formula; symmetry; system; functional; result
monoclinic ordered Ga0.125Al0.875N; #8; tantalum dopant on an aluminum site, an ordered alloy, on the 4b site with 4 N neighbours at a mean 1.89 Å; DD-RSH-CAM; "nearest-neighbour distance d_NN of Ta (neighbour: N), charge +2 1.93 Å; magnitude of the Ta displacement from its lattice site for defect charge +2 0.05 Å; nearest-neighbour distance d_NN of Ta (neighbour: N), charge +1 1.94 Å; magnitude of the Ta displacement from its lattice site for defect charge +1 0.16 Å; nearest-neighbour distance d_NN of Ta (neighbour: N), charge 0 2.03 Å; magnitude of the Ta displacement from its lattice site for defect charge 0 0.28 Å"
monoclinic Al7BN8; #8; tantalum dopant on an aluminum site, an ordered alloy, on the 4b site with 4 N neighbours at a mean 1.90 Å; DFT-r2SCAN; "nearest-neighbour distance d_NN of Ta (neighbour: N), charge +2 1.86 Å; magnitude of the Ta displacement from its lattice site for defect charge +2 0.11 Å; nearest-neighbour distance d_NN of Ta (neighbour: N), charge +1 1.99 Å; magnitude of the Ta displacement from its lattice site for defect charge +1 0.13 Å; nearest-neighbour distance d_NN of Ta (neighbour: N), charge 0 1.98 Å; magnitude of the Ta displacement from its lattice site for defect charge 0 0.14 Å"
monoclinic ordered Sc0.125Al0.875N; #8; tantalum dopant on a scandium site, an ordered alloy; DFT-HSE06; "nearest-neighbour distance d_NN of Ta (neighbour: N), charge -1 1.93 Å; magnitude of the Ta displacement from its lattice site for defect charge -1 0.30 Å"
α-Si3N4; -; tantalum interstitial; DD-RSH-CAM; "nearest-neighbour distance d_NN of Ta (neighbour: N), charge +4 2.20 Å; nearest-neighbour distance d_NN of Ta (neighbour: N), charge +3 2.32 Å; nearest-neighbour distance d_NN of Ta (neighbour: N), charge +2 2.32 Å; nearest-neighbour distance d_NN of Ta (neighbour: N), charge +1 2.36 Å; nearest-neighbour distance d_NN of Ta (neighbour: N), charge -1 2.34 Å; nearest-neighbour distance d_NN of Ta (neighbour: N), charge -2 2.17 Å"